Hf2FeCo6 (space group C2/m), +3% biaxial strain in the (010) plane by GGA-PBEsol => density of states within about 0.2 eV of the Fermi level 1.384 states/eV per atom, spin polarisation near the Fermi level -53.03 %, largest spin moment on one atom 1.992 μB, mean in-plane stress, positive in tension 8.619 GPa
NbOBr$_3$ (space group Aem2) by PET-OMat-S+D3(BJ) (machine-learned potential) => volume 31.5 Å³/atom
Pt$_3$SSe$_5$ (space group P31m) by vdW-DF2 => energy of formation -0.36 eV/atom
LiZrCoPb (space group F$\bar{4}$3m) by r²SCAN => lattice constant a 6.348 Å, density 9.460 g/cm³, mean distance to the nearest neighbour 2.749 Å
Cd$_5$Mg$_3$S$_7$Te (space group Cm) by HSE => energy of formation -1.00 eV/atom
C$_5$H$_5$BrNO$_4$Re (space group P$\bar{1}$) by rVV10 => longest distance from Br to its first shell of neighbours 1.905 Å
Sc$_5$Si$_4$ (space group C2/m) by HSE => calculated band gap 0.00 eV
Pb$_7$STe$_6$ (space group R$\bar{3}$m) by MACE-MPA-0 (machine-learned potential) => volume 34.2 Å³/atom
Ir4HgAl3 (space group P4/mmm) by GGA-PBEsol => density of states within about 0.2 eV of the Fermi level 0.299 states/eV per atom
ZrHfSi (space group I4/mmm) by r²SCAN => volume 19.2 Å³/atom
Ti2AlC MAX phase (space group P63/mmc), +2% uniaxial strain along [0001] by WC => density of states within about 0.2 eV of the Fermi level 0.364 states/eV per atom
Ta5TiGa2C2 (space group Amm2) by MACE-MPA-0 (machine-learned potential) => shear modulus (Hill average) 87.55 GPa, Young's modulus (Hill average) 230.1 GPa, Poisson's ratio (Hill average) 0.314, longitudinal speed of sound in a polycrystal 5.025 km/s, transverse speed of sound in a polycrystal 2.617 km/s, elastic Debye temperature 357.5 K
C$_{10}$H$_5$ClF$_2$As$_2$OS (space group P$\bar{1}$) by PBEsol+D3 (remark: doubtful: it includes the strain energy of another functional's geometry) => energy of formation -0.10 eV/atom
C2GeSi (space group R3m), -1% biaxial strain in the (0001) plane by r2SCAN+rVV10 => volume 11.8 Å³/atom
Ir$_2$TiGa (space group Fm$\bar{3}$m), at the lattice parameters of Ir$_2$ZnGa by GGA-PBEsol => mean distance to the nearest neighbour 2.601 Å, mean distance from the Ti site to its 8 nearest neighbours 2.601 Å
Fe$_2$Sn (space group P$\bar{3}$m1) by PET-OMat-S (machine-learned potential) => lowest optical phonon at the zone centre (negative if imaginary) 94.90 cm⁻¹
ZrMo2O8 (space group P-3m1), +2% uniaxial strain along [11-20], other dimensions held by rev-vdW-DF2 => calculated smallest direct gap 3.161 eV
InSnTe$_2$ (space group P4/mmm) by r²SCAN => density 6.480 g/cm³, mean distance to the nearest neighbour 3.146 Å, lattice constant a 4.461 Å, lattice constant c 6.292 Å, mean distance from the Sn site to its 6 nearest neighbours 3.152 Å
Ga$_3$Al$_3$Sb$_2$PAs$_3$ (space group Cm), -1.5% axial strain in the [100] direction by evGW0@PBEsol => calculated smallest direct gap 1.650 eV
WV$_3$P$_4$ (space group Pm) by HSE => energy of formation -0.83 eV/atom
TaVIr$_6$ (space group P$\bar{6}$m2) by OFR2 (remark: doubtful: it includes the strain energy of another functional's geometry) => energy of formation -0.59 eV/atom
SeO$_2$ (space group Cc) by r2SCAN0 => calculated band gap 5.56 eV
CsScCdCl6 (space group P312) by LMBJ (remark: doubtful) => mean electron mass 6.79 m_e
orthorhombic SiS$_2$ by WC => calculated smallest direct gap 3.265 eV